First-principles data

| formula | space group | case | functional | remark | result |
|---|---|---|---|---|---|
| Ni4Zn | - | (110) film, about 12 Å thick ({210} on the underlying cubic axes) | r²SCAN | doubtful | work function 4.39 eV |
| Sn$_{3}$Si$_{5}$ | Pmm2 | Si$_\text{Sn}^{×}$ (site 1 of 3), supercell size: 32 atoms, chemical potential limit: Si-rich | WC | doubtful: it includes the strain energy of another functional's geometry | ΔE$_{f}$ 0.18 eV |
| Cd$_{2}$Zn$_{3}$O$_{5}$ | R-3m | Mn$_\text{Zn}$ (site 1 of 2), 1 out of 12 | r²SCAN | doubtful: the moment doesn't fit the electron count, so bands are partly filled on this k-mesh | total magnetization of the cell 4.834 μ_B; max. atomic spin moment m$_{s}$ 4.258 μ_B |
| Cs$_{3}$K$_{2}$LiBi$_{2}$ | R-3m | - | HSE | - | calculated band gap E$_{g}$ 0.96 eV |
| V5WRu4 | P4/mmm | (110) surface, 6.3 Å film | r²SCAN | - | surface energy 2.77 J m-2 |
| BaRh$_{2}$Zn | R3m | (11-20) slab, slab thickness = 8.7 Å | rev-vdW-DF2 | - | calculated band gap E$_{g}$ 0.00 eV |
| Ti$_{6}$Ta$_{2}$Mo | P-3 | (0001) slab, slab thickness = 8.4 Å | HSE | doubtful: the cells may differ in a second way, such as a distortion that only some of them made, so their differences needn't come from the stated change | average DOS within approximately ±0.2 eV of the Fermi level 0.854 states/eV per atom |
| Nb$_{3}$MoRu$_{2}$ | Cmmm | (010) slab, slab thickness = 13.4 Å | HSE | - | work function 4.51 eV |